Simulation summary

With PET-OMat-S (machine-learned potential), we obtain for hexagonal RbMgF3 [P63/mmc] (+1.2% (0001) biaxial strain) an E_strained − E_unstrained of 1.431 meV/atom and an avg. in-plane stress (+ = tension) of 1.295 GPa.